Computed values

compound & symmetry & functional & remark & result \\
\hline
Ba$_2$MnAuTe$_2$F$_3$ & Cm & r2SCAN+rVV10 & - & net spin moment 0.0 Bohr magnetons per atom \\
MnCo$_2$B(112) slab & Immm & DFT-r2SCAN & perhaps lowered by a distortion & surface energy γ 1.7 J/m2 \\
SrCoN & I4/mmm & DFT-r2SCAN & - & energy by which the lowest altermagnetic ordering is favored over its best non-AM competitor -122.9 meV per magnetic atom \\
Mg$_2$CoSe$_3$ & P-3m1 & r2SCAN+rVV10 & - & V/N 19 A^3/atom \\
Cs$_4$Fe$_2$Mo$_2$O$_{11}$ & P2$_1$/m & DFT-HSE06 & - & calculated minimum direct energy gap 4.25 eV \\
Sc$_2$Se$_3$ & Fddd & r2SCAN+rVV10 & - & net spin moment 0.0 Bohr magnetons per atom \\
ZrWC2 & P4/mmm & DFT-r2SCAN & - & V/N 11 A^3/atom \\
In$_2$Ge & P6$_3$/mmc & DFT-r2SCAN & - & net spin moment 0.0 Bohr magnetons per atom \\